Simulation summary

When a manganese substitutional on tungsten in 2H-WSe2 is calculated with r2SCAN+rVV10 with HSE06 band edges (remark: a charge may not be stable; a further charge may be stable; this method missed its lab check), the lowest stable net charge is -2 e.